clean (110)-oriented NiAl surface, C atom (in CO; bonded to O, and to Ni of the surface) of reacted W(CO)6 (split into C5O5W (on Al and Ni) and CO (on Ni)), coverage 1.08 per nm²
functional: RPBE ΔSCF on r2SCAN+rVV10 geometries
remark: its lab check passed, but had no case like this; other products may be lower
C 1s core-electron binding energy (CEBE) from E_F on a scale anchored to one measured line: 285.95 eV

clean (110) surface of tungsten, tetrakis(ethylmethylamido)hafnium adsorbed on a full inhibitor layer of ethanol (bound by EtOH → C2H5O* + ½ H2; 6.7 per nm²), less one molecule per cell,, 1.48 nm² cell
functional: rev-vdW-DF2//r2SCAN+rVV10
remark: not checked against measurements; the reference layer relaxed to a lower form
ΔE_ads for the molecularly adsorbed state (negative = stable): -0.72 eV

surface reaction CH3C(CH)OH_ads → CH2C(CH)OH_ads + H_ads on single-crystal Ni(111)
functional: harmonic transition-state theory on rev-vdW-DF2
remark: this method missed its lab check on barriers
log10 of the forward rate constant in s⁻¹ at 200 °C: 6.9
log10 of the forward rate constant in s⁻¹ at 300 °C: 7.8
log10 of the forward rate constant in s⁻¹ at 400 °C: 8.5
log10 k_b (s⁻¹ per site, unit coverages) at 300 °C: 6.3

clean (110) surface of molybdenum, reaction MoO2(acac)2 → C10H13MoO6* + H* (by C-H scission; MoO2(acac)2 = bis(acetylacetonato)dioxomolybdenum) at a full inhibitor layer of acetic acid (bound by AcOH → C2H3O* + O* + ½ H2; 3.9 per nm²), less one molecule per cell,, 1.54 nm² cell, gas at 10 Pa
functional: transition-state theory on r2SCAN+rVV10
remark: not checked against measurements; with estimated vibrations
Arrhenius activation energy referenced to the adsorbed state at 250 °C: 1.16 eV
log10(A / s⁻¹) for the reaction from the adsorbed state at 250 °C: 13.1
log10 of the rate constant from the adsorbed state in s⁻¹ at 250 °C: 1.9
log10 of the reactive sticking probability at 250 °C: 0.0

gaseous CH2, name: methylene
functional: PBE0-D3(BJ)//ωB97X-D3(BJ)
remark: not checked against measurements
ionization energy without geometry relaxation: 10.53 eV
vertical EA: 0.07 eV
VDE (anion): 0.94 eV

the reaction H2O* + O* → 2 OH* on Co(0001)
functional: harmonic transition-state theory on r2SCAN+rVV10//rev-vdW-DF2
remark: the same calculation in rev-vdW-DF2 missed its lab check on barriers
log10 k_b (s⁻¹ per site, unit coverages) at 300 °C: 5.5

diamond (carbon), substitutional arsenic dopant adjacent to a substitutional nitrogen dopant, charge 0, atom: C with 3 C at 1.47 to 1.58 Å and 1 As at 2.26 Å, 2.2 Å from the defect
functional: r2SCAN ΔSCF
remark: such values missed their lab check
C 1s core-level shift relative to the perfect crystal: -2.50 eV
initial-state component of the carbon 1s XPS chemical shift, referenced to the defect-free host: -1.86 eV
final-state contribution to the C 1s core-level shift relative to the perfect crystal: -0.64 eV

gaseous ScCl2(OiPr), name: dichloro(isopropoxo)scandium
functional: binary-encounter-Bethe (BEB) theory on Hartree-Fock orbitals with an ωB97M-V threshold
remark: not checked against measurements; Hartree-Fock's electronic state may differ from DFT's
maximum total ionisation cross section by electron impact: 18.3 Å²
E(σ_max) for electron-impact ionization: 76 eV